Task: estimate the RPBE//rev-vdW-DF2 result for adsorbed SiHCl3 on the Si-terminated (111) surface of C54-phase TiSi2 at a CH3CH(CH3)O precoverage of 4.4 nm⁻² (supercell area of 1.36 nm²) (remark: the same calculation in rev-vdW-DF2 missed its lab check on clean surfaces; the surface itself rearranges; the layer rearranges into a lower form than its reference; a pose with a barely broken bond is lower; an adsorbed state may be short-lived; the search may have missed a lower arrangement of the layer).
Answer: weakening of adsorption relative to the clean surface (positive if weaker) -0.07 eV

Q: What does RPBE//rev-vdW-DF2 give for Si3H8 adsorbed on Co/Si-terminated CoSi(100) precovered with 1.3 iPr-amd per nm² (1.56 nm² cell, iPr-amd: N,N'-diisopropylacetamidinate) (remark: the same calculation in rev-vdW-DF2 missed its lab check on clean surfaces; an adsorbate has partly split; an adsorbed state may be short-lived; it may split as it lands; the clean surface's cell may differ in width)?
A: The weakening of adsorption relative to the clean surface (positive if weaker) is 1.02 eV.

Q: What does rev-vdW-DF2 give for the N2H4 adsorbate on Ir(111) precovered with ethylcyclopentadienyl at an areal density of 1.2 nm⁻² (supercell area of 1.61 nm²) (remark: this method missed its lab check on clean surfaces; the clean surface's cell may differ in width)?
A: The weakening of adsorption relative to the clean surface (positive if weaker) is 0.33 eV.

Task: estimate the rev-vdW-DF2 result for H2 adsorbed on Ru(10-15) precovered with 2.4 PhEt per nm² (1.69 nm² cell, PhEt: ethylbenzene) (remark: this method missed its lab check on clean surfaces; an adsorbed state may be short-lived; it may split as it lands; the clean surface's cell may differ in width; it binds differently on the clean surface).
Answer: weakening of adsorption relative to the clean surface (positive if weaker) 0.53 eV